| formula | space group | method | volume per atom [Å^3/atom] |
|---|---|---|---|
| Ba16LaCu7TaTe7O48 | No. 65 | r2SCAN+U | 14.0 |
| LiSr2Zn2GaN4 | No. 8 | DFT (r2SCAN) | 13.2 |
| intermetallic Ir7Ga8 | No. 221 | DFT (r2SCAN) | 14.4 |
| Sr2MgSb2 (strontium magnesium antimonide) | No. 36 | DFT (r2SCAN) | 34.3 |